First-principles data

a free pair of neutral gallium and tungsten atoms (in the lowest electronic state located) was studied in scalar-relativistic r²SCAN, where its highest occupied one-electron energy level at an internuclear separation of 0.8 Å equals -4.64 eV, its highest occupied one-electron energy level at an internuclear separation of 0.9 Å equals -4.93 eV, its highest occupied one-electron energy level at an internuclear separation of 1 Å equals -4.61 eV, its highest occupied one-electron energy level at an internuclear separation of 1.1 Å equals -4.84 eV, its highest occupied one-electron energy level at an internuclear separation of 1.2 Å equals -4.86 eV and its highest occupied one-electron energy level at an internuclear separation of 1.3 Å equals -4.91 eV. A boron interstitial defect in α-quartz O2Si (P3_221, No. 154) (charge +2, spin 1/2, about C1 symmetry, nucleus: B with 3 O at 1.48 to 1.54 Å and 1 Si at 2.33 Å, part of the defect and with the most spin) was studied in HSE06 (remark: this charge is never the stable one; in a test radical the isotropic part was over 25% off the all-electron value), where its a_iso(¹¹B) equals 659 MHz and its axial part b of the boron-11 hyperfine tensor (where A∥ = a + 2b) equals 42.0 MHz.